First-principles data

r²SCAN ΔSCF on r²SCAN+rVV10 geometries run on pristine RuAl(110), surface Ru atom (bonded to H, 6 Al and 4 Ru, and to Si of the adsorbate; 0.1 Å above the adsorbate-free surface's top heavy atom) beside reacted SiHMe3 (split into C2H6Si (on Ru), H (on Ru) and CH3 (on Ru)), surface concentration Γ = 1.00 nm⁻² (remark: its lab check passed, but had no case like this; other products may be lower) finished: core-level Ru 3d5/2 binding-energy shift (relative to the substrate's own line) = 0.40 eV, initial-state part of the Ru 3d5/2 shift (relative to the substrate's own line) = 0.30 eV, final-state (screening) part of the Ru 3d5/2 shift (relative to the substrate's own line) = 0.10 eV